Calculated properties

1. Mo4ZnSiC2 (space group P-6m2), same cell size and shape as Mo4ZnGaC2: r²SCAN phonon-limited in-plane resistivity ρab at 300 K 35.55 micro-ohm cm, ρc (phonon-limited, 300 K) 311.9 micro-ohm cm, total EPC strength λ 1.053, conduction-electron mean free path at 300 K 2.591 nm
2. CaRu2P2 (space group Fmmm): r²SCAN average volume per atom 16 A^3/atom
3. AlAsO4 (aluminum orthoarsenate) (space group F-43m): GGA-PBEsol G_Hill 30.05 GPa, Hill Young's modulus EH 82.47 GPa, second-order elastic constant C11 128.5 GPa, second-order elastic constant C12 97.38 GPa, second-order elastic constant C44 46.63 GPa
4. ReFeNi (space group P3m1): PET-OMat-S (machine-learned potential) (remark: not the ground state) ΔEf 0.2 eV atom⁻¹
5. BeCd3S2Se2 (space group R3m), +0.5% biaxial strain in the (10-10) plane: HSE computed band gap 1.8 eV
6. Sn4SiGe5 (space group R3m), under 2 GPa pressure: GGA-PBEsol average volume per atom 26 A^3/atom
7. AgAuIn2 (space group Amm2), on the lattice of AgZnIn2: r2SCAN+SOC average DOS within approximately ±0.2 eV of the Fermi level 0.330 states/eV per atom
8. Ba2Al4Si3As (space group P-4m2): r²SCAN ΔEf -0.3 eV atom⁻¹
9. Ta2Nb2CN3 (space group Amm2): MACE-MPA-0 (machine-learned potential) frequency of the lowest Γ-point optical mode (negative values denote imaginary frequencies) 112.7 cm-1
10. Sn3Ge2Si3 (space group P3m1): r²SCAN average volume per atom 26 A^3/atom
11. Cu2P (space group Fm-3m): SG4 frequency of the lowest Γ-point optical mode (negative values denote imaginary frequencies) 164.5 cm-1
12. FeO2 (space group P42nm), +0.8% uniaxial strain along [100]: PBEsol+DMFT highest long-lived on-site d-electron moment in the paramagnetic (PM) phase 1.974 Bohr magnetons, largest instantaneous d-shell moment m_inst 2.403 Bohr magnetons, QP mass enhancement 4.732